Simulation summary

| compound | case | method | remark | C_Q(¹¹⁵In) [MHz] |
|---|---|---|---|---|
| non-crystalline InGaZnO$_4$ | In atom (bonded to 5 O and 1 H; to 5 O without the defect; 1.93 Å from the defect) at an O vacancy holding two H (charge 0; as one H on metal and a hydroxyl; the missing O was bonded to 3 In; nearest metals In at 2.0 Å, In at 2.1 Å, In at 2.3 Å, Zn at 3.0 Å and Zn at 3.2 Å) | HSE06 on r2SCAN geometries | such values missed their lab check, which had only other elements; a learned potential made the glass; it may ionize in a larger cell; includes a lasting rearrangement of the glass | 176 |